Cr2La2C3 in #12
functional: PET-OMat-S (machine-learned potential)
average volume per atom: 15 A^3/atom

In3Pt in #139
functional: HSE12
average volume per atom: 21 A^3/atom